Computed values

Calculations on an unsupported 6-cation-layer HfO₂ (110) slab cleaved from the tetragonal P42/nmc phase (orientation referred to a 3.6 Å × 3.6 Å × 5.2 Å cell, 2×1 periodic cell, uncovered faces, symmetry kept fixed) with r2SCAN+rVV10 (remark: not checked against measurements; keeps its phase only while its symmetry is held) yield an effective CN in cation plane 1, numbered from the surface inward and averaged over both faces of 4.9, an effective CN in cation plane 2, numbered from the surface inward and averaged over both faces of 6.3 and an effective CN in cation plane 3, numbered from the surface inward and averaged over both faces of 6.6.

Calculations on an unsupported (001) nanosheet comprising 6 cationic layers of m-ZrO₂ (P21/c) (H₂O coverage of 1 per 27 Å² on each side) with r2SCAN+rVV10 (remark: not checked against measurements) yield an effective CN in cation plane 1, numbered from the surface inward and averaged over both faces of 6.1, an effective CN in cation plane 2, numbered from the surface inward and averaged over both faces of 6.6 and an effective CN in cation plane 3, numbered from the surface inward and averaged over both faces of 6.7.

Calculations on an unsupported (010) nanosheet comprising 2 cationic layers of m-Hf₀.₅Zr₀.₅O₂ (P21/c) (alternately stacked hafnium and zirconium planes, uncoated) with r2SCAN+rVV10 (remark: not checked against measurements; it may have no barrier to the lower form; only metastable) yield an effective coordination number in cation layer 1, counted from the surface with the higher vacuum level of 5.0 and an effective coordination number in cation layer 2, counted from the surface with the higher vacuum level of 4.8.

With r2SCAN+rVV10, we obtain for a free-standing rutile (P42/mnm) TiO₂(100) slab with 3 cation layers (clean surface) (remark: not checked against measurements) an effective CN in cation plane 1, numbered from the surface inward and averaged over both faces of 4.6 and an effective CN in cation plane 2, numbered from the surface inward and averaged over both faces of 6.0.

Calculations on a free-standing rutile (P42/mnm) GeO₂(110) slab with 3 cation layers (clean surface) with r2SCAN+rVV10 (remark: not checked against measurements) yield an effective CN in cation plane 1, numbered from the surface inward and averaged over both faces of 5.3 and an effective CN in cation plane 2, numbered from the surface inward and averaged over both faces of 6.0.